G0W0@ωB97X-D3(BJ)//ωB97X-D3(BJ) gives gaseous SnH (name: tin monohydride) (remark: not checked against measurements) an electron binding energy of occupied level 1, numbered downward from the highest with degenerate levels taken together of 7.2 eV, an electron binding energy of occupied level 2, numbered downward from the highest with degenerate levels taken together of 9.5 eV, an electron binding energy of occupied level 3, numbered downward from the highest with degenerate levels taken together of 9.8 eV, an electron binding energy of occupied level 4, numbered downward from the highest with degenerate levels taken together of 14.6 eV and an electron binding energy of occupied level 5, numbered downward from the highest with degenerate levels taken together of 15.3 eV.